Simulation summary

[r2SCAN] tetragonal Mg12CuIn3 in P4/mmm: width of the hyperbolic region = 0.00 eV, mean imaginary dielectric constant ε₂ due to interband transitions at wavelengths of 800 to 2500 nm = 61
[r2SCAN+rVV10] tetragonal YIn2Bi in P4/mmm: Im ε_inter at ħω = 3 eV = 13, Im ε_inter at ħω = 5 eV = 5.9
[r2SCAN+rVV10] C6H10S in C2/c: effective mass of electrons along the crystallographic b axis = 0.78 m_0, conduction-band effective mass at 9° from [10−1] = 1.4 m_0, conduction-band effective mass at 25° from [101] = 2.4 m_0
[r2SCAN] skutterudite Co2Ge3S3 in R-3: electron DOS mass m_de = 5.0 m_0, conduction band effective density of states N_c at 300 K = 2.8e+20 per cm³, gap to the next-higher conduction band = 0.02 eV, hole effective mass = 0.30 m_0, hole density-of-states effective mass = 0.28 m_0, effective valence band density of states (300 K) = 3.8e+18 per cm³
[r2SCAN] orthorhombic CaMg5Pt2 in Immm: zz component of the Ca electric-field-gradient tensor in its principal axis system = 3.82 ×10²¹ V/m², asymmetry parameter η of the Ca EFG tensor = 0.08, absolute value of the nuclear quadrupole coupling constant of calcium = 3.77 MHz, highest NQR transition frequency for Ca = 0.806 MHz
[r2SCAN+rVV10 shifted to the HSE06 gap] orthorhombic Rb2AuCl in Cmcm: n (E ∥ a, λ = 589 nm) = 2.27, refractive index n along [010] at λ = 589 nm = 2.47, index of refraction along c at a wavelength of 589 nm = 2.59
[r2SCAN+U+rVV10] trigonal KNiRhBr6 in P312: net magnetization = 0.088 T
[r2SCAN] YRhAl in P-62m: intraband plasma frequency = 3.44 eV, RMS Fermi velocity = 3.66 ×10⁵ m/s, ρ_0 × λ = 16.8 ×10⁻¹⁶ Ω m², lowest Drude plasma frequency = 2.80 eV, maximum plasma frequency = 4.45 eV, ρλ product along the best axis = 9.41 ×10⁻¹⁶ Ω m²
[r2SCAN] tetragonal Ir5Zn in P4/mmm: lightness in the CIE L*a*b* color space = 87, CIE a* = -2, b* value = 1, chroma C* = 2
[r2SCAN+rVV10] La6P5S in C2/m: shear modulus G = 48.5 GPa, elastic modulus (E) = 121 GPa, lateral contraction ratio ν = 0.25, ρ = 5.18 g/cc, B = 80.2 GPa, A^U = 0.79
[r2SCAN+rVV10 shifted to the HSE06 gap] orthorhombic K2BeTe2 in Ibam: n (E ∥ a, λ = 589 nm) = 2.22, refractive index n along [010] at λ = 589 nm = 2.25, index of refraction along c at a wavelength of 589 nm = 2.35
[r2SCAN+rVV10] monoclinic Pb6BiSb2I3 in C2/m: Pb-6s N(E_F) per eV per Pb atom = 0.00, Pb-6p N(E_F) per eV per Pb atom = 0.009, Bi-6s N(E_F) per eV per Bi atom = 0.004, Bi-6p N(E_F) per eV per Bi atom = 0.002, Sb-5s N(E_F) per eV per Sb atom = 0.003, Sb-5p N(E_F) per eV per Sb atom = 0.002
[r2SCAN] Tl2Ti2O7 in C2/m: thallium 6s occupation number per atom = 0.7, centroid of the occupied Tl 6s PDOS (E_VBM = 0) = -5.26 eV, thallium 6p occupation number per atom = 0.7, centroid of the occupied Tl 6p PDOS (E_VBM = 0) = -2.93 eV, titanium 3d occupation number per atom = 2.0, centroid of the occupied Ti 3d PDOS (E_VBM = 0) = -2.61 eV
[r2SCAN+rVV10] CeAg2Cl8 in C2/c: silver 4d occupation number per atom = 9.9, centroid of the occupied Ag 4d PDOS (E_VBM = 0) = -2.34 eV, cerium 5d occupation number per atom = 2.0, cerium 4f occupation number per atom = 1.0, centroid of the occupied Ce 4f PDOS (E_VBM = 0) = -1.80 eV, chlorine 3p occupation number per atom = 5.3
[HSE06] monoclinic KNp(AsO4)2 in C2/m: theoretical minimum direct band gap = 2.98 eV
[r2SCAN+U] LiMnP3O9 in P212121: E_above_hull = 0.0 meV atom⁻¹, ρ = 3.09 g/cc